Computed values

Q: What does r2SCAN+rVV10 give for polar orthorhombic (Pca21) HfO2 with Gd on 6.25% of the cation sites and compensating vacancies on 1.56% of the O sites ((111) film at -3% biaxial strain, one quasi-random Hf30Gd2O63 cell, uniform polarization reversal with oxygen crossing the cation planes, through Pbcm) (remark: 4f levels left out)?
A: The volume per cation site at the transition state is 31.93 Å3 and the calculated bandgap (at the transition state) is 3.68 eV.

Q: What does r²SCAN give for a single Ca impurity atom in amorphous BN with sp² bonding (charge q = 0, average of all cells) (remark: the glass is a bond-switching model; the guest binds to a flaw of the glass in some cells)?
A: The E_strain(IS) of the amorphous host, migration is 1.55 eV.

Q: What does r2SCAN+rVV10 with HSE06 band edges + a polaron self-interaction correction give for Hf on Al's site in Al4Sb3As in P-43m (an ordered alloy) (remark: spin-orbit coupling matters here, and is left out; less sure for a partly filled d or f shell; this method missed its lab check)?
A: The (0/+) donor level above the valence band is 1.14 eV and the donor ionization energy (0/+) is 0.28 eV.

Q: What does RPBE on r2SCAN geometries give for substitutional Be on the Hf site in amorphous Hf41Si11N48 (avg. over sites) (remark: not checked against measurements; a learned potential made the glass)?
A: The ΔE_sub, reference: bulk Be, bulk Hf is 1.76 eV.

Task: estimate the transition-state theory on HSE06-D3(BJ)//r2SCAN+rVV10 with a ωB97M-V cluster correction result for the etch step (*CH2)Si(CH3)3 + HF(g) → *CH3 + SiF(CH3)3(g) (HF breaking the last Si-C back bond) on α-cristobalite SiO2(101) slab terminated by 4.9 single Si–OH groups per nm² of surface (computational cell spanning 1.63 nm² in the surface plane) (remark: r2SCAN+rVV10 missed its lab check on barriers).
Answer: log10(r/s⁻¹) for barrier crossing per vacant site from the gas at 1 Torr and 25 °C -13.1, log10(r/s⁻¹) for barrier crossing per vacant site from the gas at 1 Torr and 250 °C -6.7, log10(r/s⁻¹) for barrier crossing per vacant site from the gas at 1 Torr and 600 °C -3.2, log10(k/s⁻¹) for barrier crossing from the adsorbed state at 25 °C -12.2, log10(k/s⁻¹) for barrier crossing from the adsorbed state at 250 °C -1.6 and log10(k/s⁻¹) for barrier crossing from the adsorbed state at 600 °C 4.0

Task: estimate the r²SCAN result for a Si self-interstitial (Si_{i}) in zinc-blende SiC (3C phase, defect charge +2, point group Td) (remark: the ground state's spin is unsure; another spin is lower in r2SCAN).
Answer: average Si–C bond length over 4 bonds to the defect Si 1.835 Å and net integrated spin magnetization 2 Bohr magnetons

Task: estimate the r²SCAN result for substitutional K on the Ru site in amorphous Ru50Zr50 (avg. over sites) (remark: not checked against measurements; a learned potential made the glass).
Answer: ΔE_sub, reference: bulk K, bulk Ru 4.50 eV

Task: estimate the rev-vdW-DF2 result for the transition state of hydrogen in-diffusion at the Al–Ru-terminated RuAl(110) surface (1.3 hydrogen atoms nm⁻², on the path linking the energetically preferred shallow (≤ 2.15 Å) and deeper (2.15–4.3 Å) subsurface positions).
Answer: maximum host-atom displacement Δr_max 0.25 Å and host strain energy E_strain 0.34 eV